Compound & Space group & Method & Electronic DOS in a window of about ±0.2 eV centered on the Fermi energy [states/eV per atom] \\
\hline
CaTi$_2$Pt$_2$ & I4/mmm, tetragonal & LDA (VWN) & 0.639 \\